Computed values

## CuP₂(110) surface (P2₁/c), 10.6 Å film
PW91 results
remark: doubtful: it includes the strain energy of another functional's geometry
surface energy γ: 0.7 J/m^2